{"compound": "ordered Hg0.4Zn0.6S0.8Se0.2", "space_group": "Cm, #8", "system": "(010) slab, film 7.9 angstroms in thickness", "method": "vdW-DF-cx", "electron affinity [eV]": 3.9}
{"compound": "BaMg2Zn2Ge2", "space_group": "R-3m, #166", "system": "(11-20) slab, film 4.5 angstroms in thickness", "method": "HISS", "remark": "doubtful: this k-mesh is coarse for a metal", "electron affinity [eV]": 3.1}
{"compound": "InGaNAs", "space_group": "Pmc21", "system": "(110) surface, 9.9 Å film", "method": "HISS+SOC", "electron affinity [eV]": 4.2}
{"compound": "UO2F2", "space_group": "R-3m, #166", "system": "2D sheet, 3-layer slab", "method": "rVV10+SOC", "electron affinity [eV]": 7.2}
{"compound": "Tl2TiCl2Br4", "space_group": "C2/m, #12", "system": "(001) slab, film 11.7 angstroms in thickness", "method": "HISS+SOC", "electron affinity [eV]": 4.5}
{"compound": "Y6CoBr10", "space_group": "P-1, #2", "system": "(010) slab, film 8.0 angstroms in thickness", "method": "HISS", "electron affinity [eV]": 3.2}
{"compound": "NiBi2F8", "system": "Hf substituting for Bi in a sheet, 1 in 6", "method": "DFT (PBEsol)", "remark": "not the ground state", "electron affinity [eV]": 5.0}
{"compound": "Ca2MnO4", "system": "(010)-oriented slab, approximately 14 Å thick, indexed in the ordered unit cell, with Mg on the outermost Ca sites", "method": "DFT (PBEsol)", "electron affinity [eV]": 4.6}